Calculated properties

Formula, Space group, Case, Functional, Nearest-neighbor Ga-O distance (charge state +1) [Å], "Δr(Ga) from the lattice site, q = +1 [Å]", Nearest-neighbor Ga-O distance (charge state 0) [Å], "Δr(Ga) from the lattice site, q = 0 [Å]", Nearest-neighbor Ga-O distance (charge state -1) [Å], "Δr(Ga) from the lattice site, q = -1 [Å]"
quartz (silicon(IV) oxide), "P3_221, no. 154", Ga_{Si}, HSE06, 1.74, 0.24, 1.76, 0.29, 1.80, 0.10